one adsorbed Cu atom at an A-type step (square microfacet) of Cu(111) with an alternating Cu–Sb step edge by transition-state theory on r2SCAN+rVV10 (remark: this method missed its lab check on barriers; the adatom is metastable, as it's lower once it enters or rearranges the surface; the added element's arrangement is assumed) -> rate per path of descending the step by a hop (25 °C) 0.00016 s⁻¹, rate per path of descending the step by a hop (100 °C) 0.30 s⁻¹, rate per path of descending the step by a hop (250 °C) 1500 s⁻¹, rate per path of descending the step by a hop (400 °C) 180000 s⁻¹
single Rh adatom at a B-type step on Rh(111) with Cu in every other edge site by transition-state theory on PBEsol (remark: the same calculation in r2SCAN+rVV10 missed its lab check on barriers; the adatom is metastable, as it's lower once it enters or rearranges the surface; the added element's arrangement is assumed) -> rate per path of descending the step by a hop (25 °C) 8.5e-06 s⁻¹, rate per path of descending the step by a hop (100 °C) 0.026 s⁻¹, rate per path of descending the step by a hop (250 °C) 240 s⁻¹, rate per path of descending the step by a hop (400 °C) 39000 s⁻¹